Computed values

A Hf_B center in cubic boron monoarsenide was studied in r2SCAN meta-GGA (remark: this charge state isn't settled), where its Bader charge of the Hf atom (defect charge +1) equals 1.65 e and its Bader charge of the Hf atom (defect charge -1) equals 1.47 e.
isolated Hf adatom on an unsupported InSe monolayer was studied in HSE06 hybrid DFT (remark: the same atoms are lower as another defect; such sites, shapes and spins missed their lab check), where its Bader charge of the Hf atom (charge +1) equals 1.70 e, its net spin moment (charge 0) equals 0.0 μB, its distance from the Hf atom to its nearest neighbour, Se (charge 0) equals 2.41 Å, its height of the Hf atom above the sheet's outer atomic plane (charge 0) equals 0.35 Å and its Bader charge of the Hf atom (charge 0) equals 1.62 e.
Within r2SCAN+rVV10, a top Hf atom (originally bonded to 4 O and 3 Cl) carrying 1 C2H5 (the surface has 1 Cl fewer) on Cl-terminated (-111) surface of monoclinic HfO2 with 9.2 Cl atoms per nm² (lateral cell area of 1.31 nm²) (remark: includes the strain of a crowded layer) is found to have a Bader charge of the Hf atom of 2.42 e, a total Bader charge of the ligands of -0.44 e, an outward displacement of the Hf atom of 2.56 Å, a length of the Hf atom's shortest bond to the surface of 2.08 Å and a number of the Hf atom's remaining bonds to the surface of 4.
The added Hf atom (originally bonded to 6 F) carrying 2 hfac (the surface has 2 F fewer) on HfF4(100) with one added HfF4 unit (1.52 nm² cell) was studied in r2SCAN+rVV10, where its Bader charge of the Hf atom equals 2.85 e, its total Bader charge of the ligands equals -1.26 e, its outward displacement of the Hf atom equals 0.34 Å, its length of the Hf atom's shortest bond to the surface equals 2.01 Å and its number of the Hf atom's remaining bonds to the surface equals 3.
A top Hf atom (originally bonded to already come out onto the surface, 6.3 Å from its site, and has 6 F) carrying 4 OCH3 (the surface has 4 F fewer) on m-HfO2(-111) fluorinated to 18.3 F per nm² (rebuilt surface structure, A_cell = 1.31 nm²) was studied in r2SCAN+rVV10 (remark: includes a rearrangement of the surface; the surface has many rebuilt forms, and lower ones may exist; the surface is metastable, as it has a lower form), where its Bader charge of the Hf atom equals 2.73 e, its total Bader charge of the ligands equals -2.44 e, its outward displacement of the Hf atom equals -1.28 Å, its length of the Hf atom's shortest bond to the surface equals 2.23 Å and its number of the Hf atom's remaining bonds to the surface equals 1.
A Hf_Al center in alpha-aluminium oxide (space group R-3c) was studied in r2SCAN meta-GGA (remark: may be far off, from a poor partition), where its Bader charge of the Hf atom (defect charge +1) equals 2.69 e, its Bader charge of the Hf atom (defect charge 0) equals 2.14 e, its Bader charge of the Hf atom (defect charge -1) equals 1.54 e and its Bader charge of the Hf atom (defect charge -2) equals 1.14 e.
Within r2SCAN+rVV10, a Hf_Ge center in Ge4Se3S (space group P-1) (at the 2i position of the ordered alloy, a site surrounded by 1 S and 2 Se atoms at 2.53 Å on average) is found to have a Bader charge of the Hf atom (defect charge +2) of 2.07 e and a Bader charge of the Hf atom (defect charge +1) of 1.88 e.
Within r2SCAN+rVV10, a Hf_As center in monoclinic arsenic(III) selenide (space group P2_1/c) (Wyckoff position 4e, coordinated by 3 Se at 2.42 Å on average) is found to have a Bader charge of the Hf atom (defect charge +1) of 2.02 e, a Bader charge of the Hf atom (defect charge 0) of 2.04 e, a Bader charge of the Hf atom (defect charge -2) of 1.95 e and a Bader charge of the Hf atom (defect charge -3) of 1.93 e.
A top Hf atom (originally bonded to 6 F) carrying 1 SCH3 (the surface has 1 F fewer) on (100) HfF4 surface (lateral cell area of 1.52 nm²) was studied in r2SCAN+rVV10, where its Bader charge of the Hf atom equals 2.79 e, its total Bader charge of the ligands equals -0.47 e, its outward displacement of the Hf atom equals 0.04 Å, its length of the Hf atom's shortest bond to the surface equals 2.02 Å and its number of the Hf atom's remaining bonds to the surface equals 4.